Within r2SCAN meta-GGA, SbO(PO4) [P4/n] is found to have an electronic permittivity by r2SCAN of 3.40. CdSnS2 [R-3m, no. 166] was studied in r2SCAN meta-GGA, where its electronic permittivity by r2SCAN equals 13.32. Within r2SCAN meta-GGA, Ca3(PO4)2 (tricalcium phosphate) [P2_1/c, no. 14] is found to have an electronic permittivity by r2SCAN of 2.73. Within r2SCAN meta-GGA, Zn3Be4O7 [P2_1, no. 4] is found to have an electronic permittivity by r2SCAN of 3.46. MgTiN2 [Pnma, no. 62] was studied in r2SCAN meta-GGA, where its electronic permittivity by r2SCAN equals 7.53. TeO3 (tellurium trioxide) [R-3c, no. 167] was studied in r2SCAN meta-GGA, where its electronic permittivity by r2SCAN equals 4.54. Na3LiO2 [Ibam, no. 72] was studied in r2SCAN meta-GGA, where its electronic permittivity by r2SCAN equals 2.81. Within r2SCAN meta-GGA, Mg19Cd5Te23 [Amm2, no. 38] is found to have an electronic permittivity by r2SCAN of 5.78. SrGa2O4 (strontium gallate) [P2_1, no. 4] was studied in r2SCAN meta-GGA, where its electronic permittivity by r2SCAN equals 3.14. Cs3In2AlTe6 [I4/mcm] was studied in r2SCAN meta-GGA, where its electronic permittivity by r2SCAN equals 5.82. B6As [R-3m] was studied in r2SCAN meta-GGA, where its electronic permittivity by r2SCAN equals 7.41. B2AsP [Pna2_1, no. 33] was studied in r2SCAN meta-GGA, where its electronic permittivity by r2SCAN equals 9.03. Within r2SCAN meta-GGA, Sr4GeTe2 [I-42d, no. 122] is found to have an electronic permittivity by r2SCAN of 8.96. Within r2SCAN meta-GGA, Al3NbO4(PO4)2 [P-1, no. 2] is found to have an electronic permittivity by r2SCAN of 3.02. BaY2O4 (barium yttrium oxide) [Pnma, no. 62] was studied in r2SCAN meta-GGA, where its electronic permittivity by r2SCAN equals 4.01. Within r2SCAN meta-GGA, Cs6Pb5GaBr18 [P-1, no. 2] is found to have an electronic permittivity by r2SCAN of 4.17.